{"formula": "gas-phase protolysis Sc(Me-amd)3 + HCl → Sc(Me-amd)2Cl + HMe-amd", "case": "HMe-amd: N,N'-dimethylacetamidine, Me-amd: N,N'-dimethylacetamidinate", "xc": "ωB97X-D3(BJ)", "r(Sc–Cl) for the bond formed in the first product [Å]": 2.34, "Mayer bond order (MBO) of the newly formed Sc–Cl bond in the first product": 0.95, "Sc Hirshfeld charge (first product) [e]": 0.54, "length of the newly formed H–N bond in the second product [Å]": 1.00, "second-product Mayer bond order for the newly created H–N bond": 0.97}
{"formula": "protonolysis reaction Sc(OH)Cl2(g) + H2O(g) → Sc(OH)2Cl(g) + HCl(g)", "xc": "ωB97X-D3(BJ)", "d(Sc-Cl) for the reacting bond of reactant 1 [Å]": 2.30, "first-reactant Mayer bond order for the Sc–Cl bond that undergoes reaction": 1.01, "Hirshfeld partial charge on the Sc atom of the first reactant [e]": 0.76, "d(H–O) of the reacting bond in the second reactant [Å]": 0.96, "MBO of the reacting H–O bond in reactant 2": 1.00}